First-principles data

Formula  Symmetry  System  Functional  Remark  Result  measured
yttrium orthoaluminate  R32, rhombohedral  -  GGA-PBE  -  formation enthalpy -3.11 eV/atom  YAlO3 (perovskite, Pnma): formation enthalpy -1813.4 kJ/mol (298 K)
HfSSe  P3m1, trigonal  atomically thin sheet, number of layers: 1  HSE06@PBE  -  calculated band gap E_g 1.56 eV  -
GeSi2N4  Cc, monoclinic  V_Ge^0, 28-atom supercell  GGA-PBE  doubtful  largest single-site spin moment (m_max) 0.258 μ_B  -
MoTaS2Se2  P-6m2, hexagonal  Cl_S, 1-in-8 replacement  r2SCAN+rVV10  -  D(E) averaged from about 0.4 eV below to about 0.4 eV above E_F 0.273 states/eV per atom  -
TiSi3O8  Immm, orthorhombic  N_O (site 2 of 3), 1-in-24 replacement  SevenNet-0 (machine-learned potential)  -  substitution energy E_sub 4.75 eV  -
Si2GeSn  P3m1, trigonal  Mg_Sn, x_Mg = 25%  TPSS  -  D(E) averaged from about 0.4 eV below to about 0.4 eV above E_F 0.173 states/eV per atom  -
CoNi2Al3 intermetallic  P-3m1, trigonal  -  r2SCAN+rVV10  doubtful: it includes the strain energy of another functional's geometry  formation enthalpy -0.59 eV/atom  -
ScNb3Re2 intermetallic  Imm2, orthorhombic  -  RPBE  doubtful: it includes the strain energy of another functional's geometry  formation enthalpy -0.15 eV/atom  -
zinc-blende SiGe  F-43m  (110) surface, 9.8 Å film, hydrogen-capped  revTPSS  -  electron affinity 3.54 eV  -
Au2Cu3 intermetallic  C2/m, monoclinic  (001) surface plane, slab thickness = 5.6 Å  PET-OMat-S (machine-learned potential)  -  surface energy 1.14 J/m²  Cu0.6Au0.4 (alloy): mean surface energy 0.93 J/m² (1123 K)
HfTe2  P-3m1  -  PW91  -  D(E) averaged from about 0.2 eV below to about 0.2 eV above E_F 0.302 states/eV per atom; avg. Fermi velocity v_F 5.089 10⁵ m/s  -
FePd5 intermetallic  Cm, monoclinic  -  GGA-PBEsol  -  largest single-site spin moment (m_max) 3.205 μ_B  -
GaAlB2N4  P3m1, trigonal  -  PBE0@PBE  -  calculated band gap E_g 5.58 eV  -
barium silicide BaSi6  Cmcm, orthorhombic  -  PET-MAD-S 1.6 (machine-learned potential)  -  formation enthalpy -0.10 eV/atom  -
platinum tin silicide Pt2SnSi  Pmn2_1, orthorhombic  (100) surface plane, slab thickness = 5.4 Å  r²SCAN  -  calculated band gap E_g 0.00 eV  -
platinum palladium selenide PtPdSe4  P2_1/c, monoclinic  (010) surface plane, slab thickness = 11.8 Å  HSE06@PBE  -  calculated band gap E_g 0.75 eV  -